* O vacancy decorated with 2 H atoms in the interfacial region of Si₄O₅N₂ on Si(001), depth in Si = 0.6 Å, relative to interface 2: HSE06 (remark: one site in one model; a nearby site is lower; a lower state of another sort isn't counted; not checked against measurements) defect passivation energy with chemical potentials set by H₂ molecules (Fermi energy at Si midgap, negative if exothermic) 0.12 eV
* O on N's site with added H near the interface of Si3N4 on the polar faces of GaN, 1.4 Å inside GaN from interface 1, Si₃N₄/GaN on the (0001) Ga face: HSE06 (remark: one site in one model; its depth differs with its charge; not checked against measurements) energy of reaction for passivation, with the atomic chemical potential fixed by H₂ molecules and EF at the centre of the GaN band gap (negative if energy is released) -0.56 eV
* W on Ga's site with added H near the interface of amorphous Al2O3 on β-Ga2O3(-201), 2.3 Å inside β-phase Ga₂O₃ from interface #1: HISS (remark: one site in one model; the passivant doesn't stay bonded at the defect; its depth differs with its charge; not checked against measurements) passivation reaction energy (negative if exothermic) exchanging atoms with H2 molecules (Fermi level at mid-gap of β-Ga2O3) -1.07 eV
* a Si vacancy with added 3 H near the interface of HfO2 on Si(001), 3.1 Å into the Si from interface 1, the upper (001) face of Si against HfO2: HISS (remark: one site in one model; includes a wider rearrangement of the stack; its rebonding leaves an atom further out short of a bond; not checked against measurements) defect passivation energy with chemical potentials set by H₂ molecules (Fermi energy at Si midgap, negative if exothermic) -1.55 eV
* Mg_Ga with added H near the a-HfO₂/a-InGaZnO₄ interface, 3.1 Å deep in a-InGaZnO₄, measured from interface 1: HSE06 (remark: one site in one model; its depth differs with its charge; not checked against measurements) passivation reaction energy referenced to H₂ molecules, with the Fermi level at mid-gap of amorphous InGaZnO₄ (negative = exothermic) -2.40 eV